DFT results

GaMe3 adsorbed on bare 4H-SiC(11-20), molecularly adsorbed at 0.93 per nm² by r2SCAN+rVV10 (remark: partly dissociated, with a bond stretched by over 18%; at best metastable, as a reacted form is lower in r2SCAN+rVV10) -> substrate deformation energy E_def,sub 1.41 eV, molecular deformation energy on adsorption 7.06 eV, interaction energy of the strained adsorbate and surface in the distortion/interaction analysis -11.10 eV, dispersion component of the adsorption energy from the nonlocal correlation functional -0.48 eV
MoOCl4 adsorbed on bare Ge(100), with buckled dimers (p(2×2)), coverage 0.78 per nm², intact by r2SCAN+rVV10 (remark: at best metastable, as a reacted form is lower in r2SCAN+rVV10) -> substrate deformation energy E_def,sub 1.13 eV, molecular deformation energy on adsorption 0.96 eV, interaction energy of the strained adsorbate and surface in the distortion/interaction analysis -4.71 eV, dispersion component of the adsorption energy from the nonlocal correlation functional -0.51 eV, adsorption-induced change in zero-point energy 0.00 eV, top harmonic vibrational wavenumber of the adsorbate 1077 1/cm
N2H4 on anatase TiO2(101) after fluorination to 5.2 terminal and 5.2 bridging F per nm², molecularly adsorbed at 0.86 per nm² by r2SCAN+rVV10 -> substrate deformation energy E_def,sub 0.95 eV, molecular deformation energy on adsorption 0.17 eV, interaction energy of the strained adsorbate and surface in the distortion/interaction analysis -2.15 eV, dispersion component of the adsorption energy from the nonlocal correlation functional -0.22 eV, adsorption-induced change in zero-point energy 0.12 eV, top harmonic vibrational wavenumber of the adsorbate 3548 1/cm